| formula | case | functional | remark | EB(Ru 3d5/2) − EB(substrate Ru 3d5/2) [eV] |
|---|---|---|---|---|
| bare, unpassivated (110) RuAl | surface Ru atom (bonded to H, 6 Al and 4 Ru, and to Si of the adsorbate; 0.1 Å above the adsorbate-free surface's top heavy atom; one of 2 alike) beside reacted SiH4 (split into SiH2 (on Ru) and 2 × H (on Ru)), coverage = 1.00/nm2 | RPBE ΔSCF on r²SCAN+rVV10 geometries | its lab check passed, but had no case like this; other products may be lower | 0.25 |